Computed values

| Compound | System | Method | Remark | Result |
|---|---|---|---|---|
| amorphous SiO2 slab carrying 4.1 F atoms per nm² of surface | etch step (*O)SiF3 + CF4(g) → *OCF3 + SiF4(g) (CF4 breaking the last Si-O back bond; once the site has reacted with 1 HF), Si site with initial Si-F bond lengths of 1.56, 1.57 and 1.57 Å and Si-O of 1.61 Å, cleavage of the 1.61 Å bond, 1.45 nm² surface cell | r²SCAN+rVV10 | one edge is a state of the slab's back; one patch of a glass that a learned potential made; one site of one small amorphous model; the surface is metastable, as it has a lower form | slab HOMO energy vs. vacuum before the reaction step -8.87 eV; E_LUMO (slab, before reaction, vs. vacuum) -2.41 eV; E_HOMO − E_vac of the slab (after the step, any gaseous product desorbed) -8.86 eV |
| F/Si(100)-(2×1) with F-Si-Si-F dimers | etch step (*Si)2(*SiF)Si• + CH2F2(g) → (*Si)2(*SiF)SiF + CH2F(g) (the dangling bond taking F from CH2F2), in-plane cell area of 1.18 nm² | r²SCAN+rVV10 | its k-points omit Γ, so the gap may be too wide | slab HOMO energy vs. vacuum before the reaction step -6.46 eV; E_LUMO (slab, before reaction, vs. vacuum) -5.38 eV; E_HOMO − E_vac of the slab (after the step, any gaseous product desorbed) -6.77 eV |
| a-Si3N4 with coverages of 4.3 nm⁻² for F and 4.3 nm⁻² for NH | etch step (*N)2SiF2 + FNO(g) → (*N)SiF3 + *N(NO) (FNO breaking the Si-N back bond; once the site has reacted with 1 HF), cleavage of the 1.72 Å bond of the Si initially coordinated by F at 1.58 and 1.58 Å and N at 1.72 and 1.74 Å, cell area 1.16 nm² | r²SCAN+rVV10 | one patch of a glass that a learned potential made; one site of one small amorphous model; the surface is metastable, as it has a lower form | slab HOMO energy vs. vacuum before the reaction step -6.28 eV; E_LUMO (slab, before reaction, vs. vacuum) -2.10 eV |